Calculated properties

Q: What does HSE06-D3//r2SCAN+rVV10 give for Cl$_2$ adsorbed on fluorinated bixbyite Y$_2$O$_3$(111) with 3.1 bridging F per nm² (intact molecule, surface coverage 0.52 nm^-2) (remark: not checked against measurements; partly dissociated, with a bond stretched by over 18%; at best metastable, as a reacted form is lower in r2SCAN+rVV10)?
A: The adsorption energy (negative if bound) is -0.71 eV.

Q: What does rev-vdW-DF2//r2SCAN+rVV10 give for the reaction O-H* + ZnEt2 → O-ZnEt* + C2H6 (first ligand exchange) on hydroxylated monoclinic ZrO$_2$(001), with 7.5 bridging OH per nm² (cell area 1.07 nm²) (remark: r2SCAN+rVV10 missed its lab check on barriers)?
A: The activation barrier (from the adsorbed state) is 0.52 eV, the transition-state energy (relative to the separated reactants) is -0.31 eV, the reverse barrier (from the adsorbed products) is 1.65 eV and the overall barrier (largest rise from any state to a later one, desorption included) is 0.52 eV.

Task: estimate the transition-state theory on PBEsol result for a single Sn adatom at an A step (with a square microfacet) of Rh(111) (remark: the same calculation in r2SCAN+rVV10 missed its lab check on barriers; the prefactor is assumed, and may be tenfold off).
Answer: rate per path of descending the step by exchange (25 °C) 0.16 s⁻¹, rate per path of descending the step by exchange (100 °C) 64 s⁻¹, rate per path of descending the step by exchange (250 °C) 61000 s⁻¹ and rate per path of descending the step by exchange (400 °C) 2.7e+06 s⁻¹

Task: estimate the HISS + one-dimensional multiphonon theory with HSE06 coupling result for antimony on the gallium site in beta-Ga$_2$O$_3$ (Ga sublattice position coordinated by 6 O atoms, mean separation 2.00 Å, total spin magnetization 0 μB (charge state +2), 1 μB (charge state +1)) (remark: one charge is never the lowest (negative U); from an extrapolated curve; near or past the s-wave limit, so it only shows fast capture; such values missed their lab check badly, and real capture can be far faster).
Answer: direct multiphonon capture cross-section at 300 K (electron capture at charge +2) 1.1e-12 cm²

Q: What does transition-state theory on HSE06-D3(BJ)//r2SCAN+rVV10 with a CCSD(T) cluster correction give for the reaction O-SnBr3* + H2O → O-SnBr2(OH)* + HBr (co-reactant's ligand exchange; following O-H* + SnBr4 → O-SnBr3* + HBr; the grafted Sn is bonded to one O of the surface) on (101) surface of α-cristobalite SiO$_2$ with 4.9 Q³ silanols per nm² (cell area 1.63 nm²) (remark: r2SCAN+rVV10 missed its lab check on barriers; the products lie above the transition state)?
A: The log10 of the rate of crossing the barrier in s⁻¹ (from the gas at 1 Torr, per free site, 100 °C) is -3.7, the log10 of the rate of crossing the barrier in s⁻¹ (from the gas at 1 Torr, per free site, 200 °C) is -2.9, the log10 of the rate of crossing the barrier in s⁻¹ (from the gas at 1 Torr, per free site, 300 °C) is -2.3, the log10 of the rate of crossing the barrier in s⁻¹ (from the gas at 1 Torr, per free site, 400 °C) is -1.9, the log10 of the rate constant of crossing the barrier in s⁻¹ (from the adsorbed state, 100 °C) is -2.8 and the log10 of the rate constant of crossing the barrier in s⁻¹ (from the adsorbed state, 200 °C) is 0.3.

Q: What does HISS give for magnesium on the titanium site in rutile TiO$_2$ in P4$_2$/mnm, no. 136 (total magnetic moment 1 μB for q = -1 and 0 μB for q = -2) (remark: one charge is never the lowest (negative U); depends on the cell's size; from an extrapolated curve; such values missed their lab check)?
A: The relaxation energy (charge -1, from the geometry of charge -2) is 1.63 eV and the Huang Rhys factor (charge -1, from the geometry of charge -2) is 40.

Task: estimate the optB88-vdW//rev-vdW-DF2 result for the reaction Ir(CH2CHCHCH2)(Cp)* + O* → Ir(CH2CHCCH2)(Cp)* + OH* on Ir(211) precovered with 7.7 O per nm² (supercell area of 1.82 nm²) (remark: the same calculation in rev-vdW-DF2 missed its lab check on clean surfaces' barriers).
Answer: activation barrier from the separately adsorbed reactants 1.34 eV

Task: estimate the PBEsol ΔSCF on r2SCAN+rVV10 geometries result for a Si atom (bonded to 3 C and Cl) of intact adsorbed SiMe3Cl on clean α-Al$_2$O$_3$(1-102) slab (at a coverage of 0.82/nm²) (remark: not checked against measurements; at best metastable, as a reacted form is lower).
Answer: core-level Si 2p3/2 binding-energy shift (relative to Si bonded to 3 C and Cl in gaseous SiMe3Cl) -0.04 eV

Task: estimate the r2SCAN+rVV10//rev-vdW-DF2 result for the elementary step Si$_2$H$_6$* → SiH$_3$SiH$_2$* + H* on the Si termination of NbSi$_2$(10-12) at 9.1 nm⁻² Cl precoverage (supercell area of 1.53 nm²) (remark: the same calculation in rev-vdW-DF2 missed its lab check on clean surfaces' barriers; the layer has a lower arrangement that the search missed; the surface itself rearranges; counts from the reactant's rearranged layer; the top may be too high, as its layer is in a higher form than the reactant's; the search may have missed a lower arrangement of the layer; may include a further rebuilding of the surface; the barrier may be far too high, as the top wasn't joined to the reactant; getting through the layer probably has a higher barrier; no saddle, as the path falls straight to the products).
Answer: energy of the proposed path's top relative to the gas-phase reactant 0.73 eV

Task: estimate the r2SCAN+rVV10 result for a shorted capacitor of polar (Pca21) ZrO2 (111) between Ru(0001) electrodes (6 cation planes thick, hcp Ru strained to fit the film, abrupt single-domain model, polarization counted from cubic fluorite, with 1 O removed for each outermost cation at its top interface, polarized toward the top interface, planes counted from the interface that the polarization points away from) (remark: not checked against measurements).
Answer: out-of-plane polar cation-anion offset in cation plane 1 0.13 Å, out-of-plane polar cation-anion offset in cation plane 2 0.16 Å, out-of-plane polar cation-anion offset in cation plane 3 0.15 Å, out-of-plane polar cation-anion offset in cation plane 4 0.15 Å and out-of-plane polar cation-anion offset in cation plane 5 0.14 Å

Task: estimate the r2SCAN+rVV10 result for Sr/W co-doped tetragonal HfO$_2$ (P42/nmc) with 6.25% Sr and 6.25% W on the cation sites (zero stress, one Hf$_{28}$Sr$_2$W$_2$O$_{64}$ special quasirandom structure (SQS)) (remark: the tetragonal cell is distorted, and is tetragonal only on average).
Answer: effective coordination number of O 3.1 and mean bond length of O 2.109 Å

Q: What does r2SCAN+rVV10 give for an unsupported 8-cation-layer HfO$_2$ (011) slab cleaved from the antipolar Pbca phase (indexing cell 10.0 Å × 5.2 Å × 5.0 Å, H$_2$O uptake of 6 per 72 Å² per side) (remark: the same calculation in HSE06 missed its lab check; some molecules are loosely bound and turn easily; sensitive to the arrangement of H; the k-mesh can miss a band edge)?
A: The ionisation energy (from the bulk band edge, mean of both faces) is 6.17 eV.

Task: estimate the RPBE//r2SCAN+rVV10 result for the reaction CH3* + H* → CH4(g) (recombinative desorption) at two bonded surface atoms (Ga-CH3 and As-H) on (110)-oriented GaAs with an otherwise clean surface and +3.0% in-plane biaxial strain (1.44 nm² supercell) (remark: not checked against measurements).
Answer: reaction energy (to the separated products) -0.60 eV, reaction energy (to the adsorbed products, before desorption) -0.48 eV and desorption energy of the gaseous product -0.12 eV

Task: estimate the RPBE//r2SCAN+rVV10 result for the removal of one surface atom as SiF2(g) on F-passivated Si(111) slab, one F per top Si atom, with 5.2 F per square nanometre adsorbed on it (1.15 nm² supercell) (remark: not checked against measurements; a rebuilt layer, which a real surface needn't reach; an upper bound).
Answer: removal energy (at the easiest site found, with any ligands taken from the surface) 1.53 eV

Q: What does PBEsol + non-self-consistent spin-orbit coupling on rescaled r2SCAN geometries give for an isolated [100] wire in vacuum, 0.94 nm in diameter, of rhodium silicide (RhSi) in Pnma, no. 62 (longitudinal transport at 300 K, one 28-atom Rh$_{14}$Si$_{14}$ unit per period) (remark: not checked against measurements; partly reconstructed from the ideal cut)?
A: The ballistic conductance is 2.25 G₀, the ballistic conductance per cross-sectional area is 0.255 ×10¹⁵ S/m², the ratio to the bulk's ballistic conductance per area is 2.16 and the ratio to the bulk's conductivity (at the same constant relaxation time) is 2.58.

Task: estimate the r2SCAN+rVV10 result for Mg_5 cluster on 1L-MoTe$_2$ (lowest-energy structure found, unreacted with the surface) (remark: this method missed its lab check).
Answer: binding energy per atom against isolated adatoms (positive if bound) 0.47 eV, energy to detach one atom as an isolated adatom 0.75 eV, energy per atom relative to the bulk metal 1.00 eV, binding energy per atom against free atoms (positive if bound) 0.82 eV and energy to split into adsorbed clusters of 3 and 2 atoms 0.85 eV

Task: estimate the r2SCAN+rVV10 result for a single platinum adatom on a bare TaC(100) surface (remark: this method missed its lab check on barriers).
Answer: hopping diffusion barrier in the easiest direction 0.374 eV

Q: What does transition-state theory on RPBE//r2SCAN+rVV10 give for the reaction SiH3(g) + H* → SiH4(g) (abstraction by a radical) at a surface C atom on 2×1-reconstructed H-terminated diamond (001) (1.01 nm² supercell) (remark: r2SCAN+rVV10 missed its lab check on barriers)?
A: The log10 of the rate of crossing the barrier in s⁻¹ (from the gas at 1 Torr, per free site, 700 °C) is -0.2, the log10 of the rate of crossing the barrier in s⁻¹ (from the gas at 1 Torr, per free site, 900 °C) is 0.6 and the log10 of the rate of crossing the barrier in s⁻¹ (from the gas at 1 Torr, per free site, 1100 °C) is 1.2.

Task: estimate the r2SCAN on HSE06 geometries result for Mg on Hf's site next to a vacancy of O in HfZrO4 in Pc (polar orthorhombic phase, Hf and Zr in alternate (001) planes, charge -1, spin 1/2, on the O site with 2 Hf and 1 Zr at a mean 2.11 Å, about C1 symmetry, nucleus: O with 2 Hf at 2.12 to 2.24 Å and 2 Zr at 2.15 to 2.23 Å, 2.23 Å from the atom with the most spin).
Answer: quadrupole coupling eQVzz/h of ¹⁷O -1.34 MHz and net spin on the atom (in its Voronoi cell) 0.011 electrons

Q: What does rev-vdW-DF2 give for an ordered monolayer of the carboxylic acid C12H24O3 (R-COOH → RCOO* + H*, R = 11-hydroxyundecyl, H* on a surface anion) on bare wurtzite ZnO(10-10) (remark: this kind of calculation missed its lab check)?
A: The packing density with the lowest energy per molecule (out of 2.98, 3.98 and 4.47) is 2.98 molecules/nm².

Task: estimate the HSE06 hybrid DFT result for a complex of scandium on the magnesium site and scandium on the magnesium site in B1 MgO (charge 0, spin 1, about D2h symmetry, nucleus: O with 5 Mg at 2.06 to 2.13 Å and 1 Sc at 2.17 Å, 2.17 Å from the atom with the most spin, mean of 4 alike).
Answer: principal ¹⁷O hyperfine value (smallest in size) -1.12 MHz, principal ¹⁷O hyperfine value (middle in size) -1.36 MHz, principal ¹⁷O hyperfine value (largest in size) -5.70 MHz and core-polarization part of the isotropic ¹⁷O hyperfine coupling 0.62 MHz

Task: estimate the ωB97M-V/SMD//B3LYP-D4 result for the aqueous cleavage of the Hf-O bond of Hf(OH)3-OZr(OH)3 (a cluster model of doped or mixed HfO2) by water (hydrolysis in pure water, 3 additional explicit water molecules) (remark: this method missed its lab check; the metal has fewer neighbors than in many solids, so may react far more easily than its film; the metal may hold too few waters; ωB97M-V's barriers on metals are below measured ones; forms with a further bridge, which can be much lower, were left out).
Answer: gas-phase electronic part of the Gibbs energy barrier at 25 °C 48.9 kJ/mol, continuum solvation part of the Gibbs energy barrier at 25 °C 6.5 kJ/mol, zero-point part of the Gibbs energy barrier at 25 °C -2.6 kJ/mol, thermal enthalpy part of the Gibbs energy barrier at 25 °C -2.1 kJ/mol and entropic (-TΔS) part of the Gibbs energy barrier at 25 °C 4.1 kJ/mol

Q: What does r2SCAN on HSE06 geometries give for a complex of a vacancy on the aluminum sublattice and scandium on the aluminum site in wurtzite AlN in P6$_3$mc, no. 186 (charge -1, spin 1, about Cs symmetry, nucleus: Sc with 5 N at 1.96 to 2.73 Å, part of the defect, 4.32 Å from the atom with the most spin)?
A: The net spin on the atom (in its Voronoi cell) is 0.007 electrons.

Q: What does RPBE on r2SCAN geometries give for Ag solute in molybdenum carbide (Mo$_2$C) in Pbcn, no. 60 (chemical-potential range limited by precipitation of the pure elements or by vacancies forming spontaneously, without other compounds as competing phases) (remark: not checked against measurements)?
A: The equilibrium activation energy of diffusion as an interstitial, from its most stable site (Mo-rich) is 4.75 eV and the equilibrium activation energy of diffusion as an interstitial, from its most stable site (C-rich) is 5.03 eV.